Computed values

Formula & Space group & System & Method & Remark & Result \\
\hline
gaseous MoMeCl3 & - & name: trichloro(methyl)molybdenum & B2GP-PLYP-D3(BJ)//ωB97X-D3(BJ) & the singlet is spin-contaminated, so the true gap is probably about twice this & relative electronic energy of the singlet (triplet = 0) 0.38 eV \\
CH₃C(O)O* → CH₂C(O)O* + H* on Ni(111) & - & - & RPBE//rev-vdW-DF2 & not checked against measurements & reaction energy at infinite separation of the adsorbed species 1.15 eV \\
rearranged form of α-cristobalite SiO2(101) with NH2, after replacing 2.5 NH2 per nm² by Cl & - & 1.63 nm² surface cell & rev-vdW-DF2//r²SCAN+rVV10 & the surface is metastable, as it has a lower form & change in vacuum level on surface modification, aligned to the potential in the slab interior 1.21 eV \\
Cu & Fm-3m & adsorbed atomic H on the (111) surface, unreconstructed, with the B step (close-packed, with a triangular microfacet), on the vicinal (332) surface with terraces 11.7 Å wide, one H per 7.6 Å of step, with H in the terrace's middle, bonded to 2 Cu of the terrace & PBEsol & - & vertical distance above the unrelaxed terrace plane 1.05 Å; nearest H–Cu separation 1.65 Å \\
amorphous In-Ga-Zn oxide (In:Ga:Zn = 5:1:3) & - & O atom (bonded to 3 In; 3.67 Å from the defect) at an O vacancy holding one H (charge +1; as H on metal; the missing O was bonded to 3 In and 1 Zn; nearest metals In at 2.0 Å, In at 2.2 Å, Zn at 2.2 Å, In at 2.7 Å and In at 3.5 Å) & LAK on r²SCAN geometries & such values missed their lab check; a learned potential made the glass & ¹⁷O QCC (C_Q) 5.67 MHz \\
HfO₂ & P2₁/c, no. 14 & baddeleyite structure, a < b < c, β = 100°, (011)[100] shear, all other stress components relaxed & r²SCAN & past the peak, where the crystal may have given way & interatomic distance of the most elongated Hf-O neighbor pair at 12.2% applied shear strain 2.654 Å \\
a polycrystalline fluorite CoSi2 interconnect line with a 2 nm nonconducting liner & - & trench twice as deep as wide, 295 K, diffuse walls, grains as long as the conductor is wide & LAK + a Boltzmann-Landauer line model & not checked against measurements; some of the line model's inputs missed their lab checks; the grain boundaries' resistance may not be converged; a grain boundary is taken without spin, though a magnetic state lies lower; the grain boundaries' resistance may depend on the cell & normalized line resistance R/L for a 10 nm trench width 5690 Ω/μm; normalized line resistance R/L for a 15 nm trench width 1240 Ω/μm; normalized line resistance R/L for a 20 nm trench width 485 Ω/μm; normalized line resistance R/L for a 50 nm trench width 37.4 Ω/μm \\
InSb & F4̄3m, no. 216 & slip by 1/6[112̄] on the (111) plane, glide set, ε_∥ = −2% (biaxial, in the slip plane, tension positive) & r²SCAN & not checked against measurements & unstable stacking energy, atoms relaxed only perpendicular to the fault plane 969 mJ/m²; position of the unstable stacking fault as a fraction of the slip vector (normal relaxation only) 0.5; theoretical shear strength from the maximum slope of the γ-surface slip path, with relaxation only perpendicular to the slip plane 12.27 GPa; γ-surface energy at the full slip vector, atoms relaxed only perpendicular to the slip plane 31.2 mJ/m² \\
cubic BAs & - & Ni_B, charge state -1, 2 unpaired electrons, free-carrier scattering neglected, defect concentration 1 × 10²⁰ cm⁻³ & PBEsol (partly with r²SCAN force constants) + T-matrix and Boltzmann transport & the same calculation in r2SCAN missed its lab check on dopants that give free carriers; leaves out scattering by the defect's spin or reorientation; from a small supercell, whose images affect the defect strongly; sensitive to a small gap between the defect's levels & lattice thermal conductivity κ_L at 200 K 99.6 W/m-K; lattice thermal conductivity κ_L at 400 K 81.8 W/m-K; lattice thermal conductivity κ_L at 600 K 70.3 W/m-K \\
O vacancy with 2 added F atoms near the amorphous HfO₂/amorphous InGaZnO₄ interface & - & at a depth of 0.8 Å in amorphous InGaZnO₄ from interface 1 & HISS & one site in one model; a nearby site is lower; a lower state of another sort isn't counted; includes a wider rearrangement of the stack; a lower structure may be missing; not checked against measurements & energy required to remove 2 F as free atoms, with E_F at the VBM of amorphous InGaZnO₄ 2.31 eV; total binding energy with respect to 2 isolated F atoms (positive = stable), Fermi level at the middle of the a-InGaZnO₄ band gap 5.86 eV; energy released on binding 2 free F atoms, for E_F = E_CBM of amorphous InGaZnO₄ 9.41 eV \\
reaction Ru(EtCp)(dmpd)* → Ru(cyclo[C(CHCH3)CHCHCHCH])(dmpd)* + H* on Ru(10-11) & - & dmpd: 2,4-dimethylpentadienyl & rev-vdW-DF2 & this method missed its lab check & transition-state energy relative to the adsorbed reactant 0.34 eV; transition-state energy referenced to the vapor-phase reactant -1.46 eV \\
self-trapped holes (a peroxide at charge +2) in amorphous InGaZnO4 of low density (5.53 g/cm³) & - & on atoms within a few Å of an O site at the top of the valence band, originally bonded to Ga at 1.82 Å, Zn at 2.03 Å, In at 2.05 Å, Fermi level at the conduction band minimum, against the perfect film & DD-PBE0 & a learned potential made the glass; not checked against measurements, and a related check on crystals missed; one site in one model & formation energy of the defect in the +2 charge state 4.07 eV \\